Simulation summary

compound	case	theory	remark	result
diamond-cubic Ge	complex formed by an interstitial oxygen atom and sulfur at a substitutional site (O_i–S_Ge), at the measured lattice, charge +1, spin 1/2, about C1 symmetry, nucleus: Ge with 4 Ge at 2.44 to 2.45 Å, 3.94 Å from the atom with the most spin	hybrid DFT (HSE06)	the isotropic part lacks core polarization	principal ⁷³Ge hyperfine value (smallest in size) -18.6 MHz; principal ⁷³Ge hyperfine value (middle in size) -19.3 MHz; principal ⁷³Ge hyperfine value (largest in size) -22.9 MHz
otherwise H-covered 3C-SiC(001)-2×1	reaction F* + H* → HF(g) (recombinative desorption) at the two atoms of one dimer (Si-F and Si-H), 1.52 nm² cell	rev-vdW-DF2//r2SCAN+rVV10	not checked against measurements	reaction energy (to the separated products) 3.98 eV
sapphire (Al2O3)	complex formed by a lanthanum-on-aluminum substitution and a lanthanum-on-aluminum substitution (La_Al–La_Al), charge +1, spin 1/2, about C1 symmetry	r2SCAN on HSE06 geometries	-	net spin on all the Al atoms -0.01 electrons; net spin on all the La atoms 0.03 electrons; net spin on all the O atoms 0.98 electrons
an S vacancy with added F near the interface of amorphous Al2O3 on monolayer MoS2	1.5 Å into the monolayer MoS2 from interface 1	r2SCAN+rVV10	one site in one model; the same calculation in HSE06 missed its lab check	transition level above valence band of monolayer MoS2 (+1/0) 1.11 eV; transition level above valence band of monolayer MoS2 (0/-1) 1.72 eV